low-density non-crystalline InGaZnO4 (mass density 5.24 g/cm³), O atom (bonded to 4 In at 2.06 to 2.64 Å), quenched sample no. 3, free of defects by r2SCAN with semicore states (remark: such values missed their lab check; a learned potential made the glass) => C_Q(¹⁷O) 2.59 MHz